Simulation summary

| Crystal | Space group | Theory | Near-Fermi-level density of states (DOS, window half-width ≈ 0.2 eV) [states/eV per atom] | Electron spin polarization in an energy window around EF [%] | Largest on-site spin moment [Bohr magnetons] |
|---|---|---|---|---|---|
| Ni2PdFeMn2 | P3m1, #156 | SCAN | 0.639 | -56.81 | 3.785 |